Simulation summary

When the BaRhGe3(101) surface in I4mm (Ba termination above Ge and Rh and, on the other side, Ge termination above Ge and Rh) is calculated with DFT (r2SCAN), the surface energy averaged over both terminations is 0.99 J/m² and the mean direction-averaged surface stress (tensile positive) is 1.5 N/m. We ran hybrid DFT (HSE06) on the (311) surface of Ba2CuF6 in Cmce (ending in F over 2 F, from the bulk band edges) and found that its conduction band minimum below the vacuum level is 3.03 eV. We ran r2SCAN+rVV10 on the Tb4Bi3(100) surface in I-43d (half a layer of Bi termination above 2 Tb) and found that its change in distance of the outermost Bi atoms from the slab midplane on relaxation is -0.01 angstrom. When the Cu3In3SiSe8(110) surface in P-4 (Cu2In2Se4 termination above 2 Se, from the bulk band edges) is calculated with hybrid DFT (HSE06), the ionization energy is 6.01 eV. When a substitutional Li impurity at the Zn site (Li(Zn)) in Ca2ZnN2 in I4/mmm is calculated with DD-RSH-CAM, the (0/-) thermodynamic transition level above the valence band edge is 0.55 eV and the (0/-) thermodynamic transition level below the conduction band edge is 1.55 eV. We ran r2SCAN with HSE06 band edges on Si on Zn's site in stannite Cu2ZnSiS4 in I-42m and found that its luminescence band width at 300 K for capture of an electron by the defect with charge +1 is 0.44 eV. When the CoGeTe(100) surface in Pbca (Ge termination above Te) is calculated with DFT (r2SCAN), the calculated energy gap at the surface is 0.06 eV. We ran DFT (r2SCAN) on the EuCo2As2(001) surface in I4/mmm (half a layer of Eu termination above As) and found that its local magnetic moment of the topmost Eu atoms is 6.85 μ_B and its local magnetic moment of the topmost Co atoms is 0.92 μ_B. We ran r2SCAN+rVV10 on the La8SnBi5(110) surface in I-4 (La termination above Bi) and found that its electron work function is 3.10 eV. When a substitutional Ce impurity at the Cd site (Ce(Cd)) in ordered Cd0.75Zn0.25Te in I-42m (Wyckoff 2a (0, 0, 0), at the chemical potential limit that most favors the defect) is calculated with r2SCAN+rVV10 with HSE06 band edges (remark: further charges may be stable), the formation energy with the Fermi level at midgap is 1.39 eV. When a substitutional F impurity at the S site (F(S)) in SrY2S4 in Cmcm (Wyckoff 4c, x = 0, y = 0.45, z = 0.25, in the chemical potential limit that most favors the defect) is calculated with r2SCAN+rVV10 with HSE06 band edges, the formation energy in the +1 charge state with the Fermi level at the valence band maximum is -1.66 eV and the formation energy in the 0 charge state with the Fermi level at the valence band maximum is 0.56 eV. We ran r2SCAN with HSE06 band edges on an O vacancy (V(O)) in double perovskite La2MgGeO6 (in the growth regime where the defect forms most readily) and found that its formation energy with the Fermi level at midgap is 1.58 eV. When ordered BaIrSn0.5Si0.5 in P4mm is calculated with r2SCAN+rVV10, the monolayer thickness t (top to bottom atomic plane) is 5.71 angstrom, the lattice strain on going from bulk to free-standing monolayer is 0.0 %, the center-to-center distance between adjacent layers in the bulk is 9.73 angstrom and the minimum interlayer atom–atom distance is 4.93 angstrom. We ran DFT (r2SCAN) on the BeZnSi2P4(001) surface in I-4 (half a layer of P termination above ZnSi, from the bulk band edges) and found that its conduction band minimum below the vacuum level is 4.38 eV. When the (001) surface of Sc2FeSi2 in C2/m (ending in Sc over Si) is calculated with DFT (r2SCAN), the electron work function is 3.48 eV. When the (100) surface of IrSbS in Pca21 (ending in SbS over Ir, from the bulk band edges) is calculated with DFT (r2SCAN), the conduction band minimum below the vacuum level is 4.29 eV.